Ga2AlN2As in P3m1 / HSE06 hybrid DFT / lowest optical phonon at the zone centre (negative if imaginary) 74.70 cm⁻¹
calcium tungsten oxide in I4_1/a, #88, uniaxially strained by +1.5% along [001] / DFT (PBEsol) / lowest optical phonon at the zone centre (negative if imaginary) 73.61 cm⁻¹
PbTi2O5 in C2, #5 / MACE-MPA-0 (machine-learned potential) / lowest optical phonon at the zone centre (negative if imaginary) -49.73 cm⁻¹
K2MnCl4Br2 in I4/mmm, +2.4% biaxial strain in the (001) plane, other dimensions held / MACE-MPA-0 (machine-learned potential) / lowest optical phonon at the zone centre (negative if imaginary) -32.27 cm⁻¹
HgMg2ZnSeTe3 in Amm2, #38 / r2SCAN meta-GGA / lowest optical phonon at the zone centre (negative if imaginary) 20.49 cm⁻¹
MgLu2GeO6 in R3, #146 / DFT (PBEsol) / lowest optical phonon at the zone centre (negative if imaginary) 122.9 cm⁻¹ / mean electronic relative permittivity 4.185 / long-wavelength refractive index (mean over directions) 2.046 / birefringence (extraordinary less ordinary index) -0.045
ScAsO3 in R3m, #160, same cell size and shape as YAsO3 / DFT-LDA / lowest optical phonon at the zone centre (negative if imaginary) 162.7 cm⁻¹ / mean electronic relative permittivity 3.969 / long-wavelength refractive index (mean over directions) 1.992 / birefringence (extraordinary less ordinary index) -0.186
Nb3CuAu2Zn6 in Cmmm, #65, uniaxial ε_[010] = -3.6%, ε⊥ = 0 / r2SCAN meta-GGA / lowest optical phonon at the zone centre (negative if imaginary) 50.16 cm⁻¹
CaAuRuSi2 in I-4m2, #119 / MACE-MPA-0 (machine-learned potential) / lowest optical phonon at the zone centre (negative if imaginary) 102.6 cm⁻¹
diindium sulfide in P-3m1, #164 / PET-OMAD-S (machine-learned potential) / lowest optical phonon at the zone centre (negative if imaginary) 85.42 cm⁻¹
SrGa2S2Se2 in Cccm, #66 / r2SCAN meta-GGA / lowest optical phonon at the zone centre (negative if imaginary) 52.85 cm⁻¹
PbCd2ZnSe4 in Pm, #6 / PET-MAD-S 1.6 (machine-learned potential) / lowest optical phonon at the zone centre (negative if imaginary) 25.81 cm⁻¹
TaMoW2 in Fm-3m, #225 / SevenNet-0 (machine-learned potential) / lowest optical phonon at the zone centre (negative if imaginary) 67.22 cm⁻¹
YGeNO2 in Imma, #74 / MACE-MPA-0+D3(BJ) (machine-learned potential) / lowest optical phonon at the zone centre (negative if imaginary) -48.74 cm⁻¹
Rb2CaMgF6 in Fm-3m, #225, external pressure of 1.5 GPa / SevenNet-0+D3(BJ) (machine-learned potential) / lowest optical phonon at the zone centre (negative if imaginary) 72.22 cm⁻¹
BaMgNa2V2O8 in P-3 / DFT (PBEsol) / lowest optical phonon at the zone centre (negative if imaginary) 50.46 cm⁻¹ / mean electronic relative permittivity 3.494 / long-wavelength refractive index (mean over directions) 1.869 / birefringence (extraordinary less ordinary index) -0.035
ZnPbSn2P3Sb in P1, #1, -0.5% biaxial strain parallel to (100) / GAM / lowest optical phonon at the zone centre (negative if imaginary) 54.05 cm⁻¹
YInGaAlP4 in Pm, #6 / DFT (PBEsol) / lowest optical phonon at the zone centre (negative if imaginary) 32.10 cm⁻¹
manganese(II) metasilicate in R-3, #148, +1.6% biaxial (0001) strain at constant perpendicular cell length / DFT (PBEsol) / lowest optical phonon at the zone centre (negative if imaginary) 156.7 cm⁻¹
NaCd2InSe2S2 in Fmm2, #42 / DFT (PBEsol) / lowest optical phonon at the zone centre (negative if imaginary) 48.99 cm⁻¹
Au2HgSnTe4 in I-42m, #121 / MACE-MPA-0 (machine-learned potential) / lowest optical phonon at the zone centre (negative if imaginary) 18.53 cm⁻¹
Pd5Sn in C2/m, #12 / HSE06 hybrid DFT / lowest optical phonon at the zone centre (negative if imaginary) 76.86 cm⁻¹
rock-salt scandium mononitride in Fm-3m, #225, -3% biaxial strain parallel to (110) / r2SCAN meta-GGA / lowest optical phonon at the zone centre (negative if imaginary) 296.5 cm⁻¹
Ca6ZrSe8 in Fm-3m, #225, -2.25% biaxial strain parallel to (001) / r2SCAN meta-GGA / lowest optical phonon at the zone centre (negative if imaginary) 74.90 cm⁻¹